Calculated properties

With r2SCAN+rVV10, we obtain for Ba2Y9P8 (space group P-3m1) a mass per unit volume of 4.32 g/cm3, an energy relative to competing phases of 29 meV atom⁻¹, an atomization energy per atom of 5.36 eV/atom and a density of states at the Fermi level of 0.30 per eV per atom. With r²SCAN, we obtain for orthorhombic BeRu3MoSi2 (space group Pnma) a mass per unit volume of 8.78 g/cm3, an atomization energy per atom of 5.80 eV/atom and a density of states at the Fermi level of 0.523 per eV per atom. With r²SCAN, we obtain for rhombohedral SrGeB2O6 (space group R-3) a mass per unit volume of 4.25 g/cm3, an energy relative to competing phases of 6 meV atom⁻¹ and an atomization energy per atom of 6.07 eV/atom. With r2SCAN+rVV10, we obtain for Si2As11 (space group P2/m) a mass per unit volume of 4.77 g/cm3, an energy relative to competing phases of 20 meV atom⁻¹ and an atomization energy per atom of 3.36 eV/atom. Calculations on orthorhombic scandium(III) sulfide (Sc2S3) (space group Fddd) with r2SCAN+rVV10 yield a mass per unit volume of 2.94 g/cm3, an energy relative to competing phases of -112 meV atom⁻¹ and an atomization energy per atom of 5.75 eV/atom. Experiment gives Sc2S3 (Fddd) a density of 2.91 g/cm³ (orthorhombic, 298 K) and a cohesive energy of 5.71 eV per atom (heats of formation). With r2SCAN+U, we obtain for Li2FeInO4 (space group I-4m2) a mass per unit volume of 5.16 g/cm3 and an energy relative to competing phases of 29 meV atom⁻¹. With r2SCAN+rVV10, we obtain for triclinic Ge5As4P25 (space group P-1) a mass per unit volume of 3.27 g/cm3, an energy relative to competing phases of 17 meV atom⁻¹ and an atomization energy per atom of 3.56 eV/atom. Calculations on Y3Au3BiSb3 (space group R3c) with r2SCAN+rVV10 yield a mass per unit volume of 9.77 g/cm3, an energy relative to competing phases of 6 meV atom⁻¹ and an atomization energy per atom of 4.44 eV/atom. Calculations on monoclinic YScO4 (space group Cm) with r²SCAN yield a mass per unit volume of 4.67 g/cm3, an energy relative to competing phases of 77 meV atom⁻¹ and an atomization energy per atom of 6.39 eV/atom. Calculations on orthorhombic BiSnCs (space group Pnma) with r²SCAN yield a mass per unit volume of 5.29 g/cm3, an energy relative to competing phases of 8 meV atom⁻¹ and an atomization energy per atom of 2.44 eV/atom. Calculations on monoclinic VPbO3 (space group P2_1/m) with r2SCAN+U yield a mass per unit volume of 6.82 g/cm3. Calculations on rhombohedral germanium monosulfide (GeS) (space group R-3m) with r2SCAN+rVV10 yield a mass per unit volume of 4.09 g/cm3, an energy relative to competing phases of 28 meV atom⁻¹ and an atomization energy per atom of 3.83 eV/atom. As measured, GeS (Pnma) has a cohesive energy of 715 kJ/mol (heats of formation). As measured, GeS (amorphous) has a density of 3.31 g/cm³ (red-brown form, specific gravity). Calculations on Ag3VS4 (space group P-43m) with r2SCAN+rVV10 yield a mass per unit volume of 4.02 g/cm3, an energy relative to competing phases of 58 meV atom⁻¹ and an atomization energy per atom of 3.76 eV/atom. With r2SCAN+rVV10, we obtain for Tl2S5 (space group P212121) a mass per unit volume of 5.25 g/cm3, an energy relative to competing phases of -12 meV atom⁻¹ and an atomization energy per atom of 3.07 eV/atom. Measurements on Tl2S5 (P212121) find a density of 5.19 g/cm³ (orthorhombic). Calculations on orthorhombic CuCaO3 (space group Pnma) with r²SCAN yield a mass per unit volume of 4.81 g/cm3, an energy relative to competing phases of 164 meV atom⁻¹, an atomization energy per atom of 4.43 eV/atom and a density of states at the Fermi level of 0.50 per eV per atom. Calculations on monoclinic PtRaH3 (space group C2/c) with r2SCAN+rVV10 yield a mass per unit volume of 8.91 g/cm3, an energy relative to competing phases of 34 meV atom⁻¹ and an atomization energy per atom of 3.55 eV/atom. With r²SCAN, we obtain for cubic Nb2Ti (space group Fd-3m) a mass per unit volume of 6.90 g/cm3, an energy relative to competing phases of 222 meV atom⁻¹, an atomization energy per atom of 5.60 eV/atom and a density of states at the Fermi level of 1.33 per eV per atom. With rev-vdW-DF2, we obtain for hexagonal GaPt2Se2 (space group P6_3/mmc) a mass per unit volume of 10.79 g/cm3, an energy relative to competing phases of 118 meV atom⁻¹ and a density of states at the Fermi level of 0.47 per eV per atom. Calculations on orthorhombic HgAs4 (space group P2_12_12_1) with r²SCAN yield a mass per unit volume of 6.44 g/cm3 and an atomization energy per atom of 2.36 eV/atom. With vdW-DF3-opt2, we obtain for rhombohedral Pb2Ta2CS2 (space group R-3m) a mass per unit volume of 10.23 g/cm3, an energy relative to competing phases of 64 meV atom⁻¹ and a density of states at the Fermi level of 0.41 per eV per atom. Calculations on hexagonal Mo2MgN3 (space group P6_3/mmc) with r²SCAN yield a mass per unit volume of 7.19 g/cm3, an energy relative to competing phases of 119 meV atom⁻¹, an atomization energy per atom of 5.33 eV/atom and a density of states at the Fermi level of 0.25 per eV per atom. Calculations on Rb2Mo3O9(TeO3) (space group R3) with r²SCAN yield a mass per unit volume of 4.37 g/cm3, an energy relative to competing phases of 34 meV atom⁻¹ and an atomization energy per atom of 5.03 eV/atom. Calculations on Mg2HfRh2Ag (space group P4/mmm) with GGA-PBEsol yield a mass per unit volume of 9.07 g/cm3, an energy relative to competing phases of 30 meV atom⁻¹ and a density of states at the Fermi level of 0.36 per eV per atom. With r²SCAN, we obtain for Ni3Be2Si2 (space group R-3m) a mass per unit volume of 5.68 g/cm3, an energy relative to competing phases of 14 meV atom⁻¹, an atomization energy per atom of 4.87 eV/atom and a density of states at the Fermi level of 0.28 per eV per atom.